Computed values

| Compound | Case | Method | Maximum eigenvalue of the atom's 3×3 on-site Hessian block (all other atoms frozen) [eV/Å²] | on-site IFC (intermediate axis, other atoms fixed) [eV/Å²] | Smallest eigenvalue of the on-site force-constant matrix with all other atoms held fixed [eV/Å²] |
|---|---|---|---|---|---|
| 4H-SiC | P_Si–Cl_C complex, 4H polytype, charge +1, Cs symmetry, atom: the defect's P, with 3 C and 3 Si as neighbours | r2SCAN | 31.9 | 31.5 | 17.6 |